NaAgO (space group F-43m) by DFT-PBE (remark: doubtful: it includes the strain energy of another functional's geometry) → formation enthalpy -0.52 eV atom⁻¹
silver gallium ditelluride (AgGaTe2) (space group I-42d, No. 122) by DFT-PBE → formation enthalpy -0.29 eV atom⁻¹ [observed: formation enthalpy -119.6 kJ/mol (298 K, EMF)]
Ti2NbRu3 (space group Cmmm, No. 65) by MS2 (remark: doubtful: it includes the strain energy of another functional's geometry) → formation enthalpy -0.59 eV atom⁻¹
CsTlClI (space group P4mm) by DFT (LDA) (remark: doubtful: it includes the strain energy of another functional's geometry) → formation enthalpy -1.41 eV atom⁻¹
YScIn2N4 (space group Cm, No. 8) by DFT-PBE (remark: doubtful: it includes the strain energy of another functional's geometry) → formation enthalpy -0.75 eV atom⁻¹
ordered W0.5Mo0.5O3 (space group Pm, No. 6) by DFT-PBE (remark: doubtful: it includes the strain energy of another functional's geometry) → formation enthalpy -2.02 eV atom⁻¹
VSn2S2Se4 (space group C2/m) by DFT-PBEsol (remark: doubtful: it includes the strain energy of another functional's geometry) → formation enthalpy -0.48 eV atom⁻¹
WRuP2 (space group Pmn21, No. 31) by PET-MAD-S 1.6 (machine-learned potential) → formation enthalpy -0.42 eV atom⁻¹
Pd4Se (space group P-421c, No. 114) by DFT-r2SCAN → formation enthalpy -0.17 eV atom⁻¹
Al5GaN6 (space group P31m, No. 157) by DFT-PBEsol → formation enthalpy -1.37 eV atom⁻¹
ordered AlP0.5Sb0.5 (space group Pm, No. 6) by TPSS (remark: doubtful: it includes the strain energy of another functional's geometry) → formation enthalpy -0.33 eV atom⁻¹
BiSbSTe2 (space group Cm, No. 8) by DFT-PBEsol → formation enthalpy -0.20 eV atom⁻¹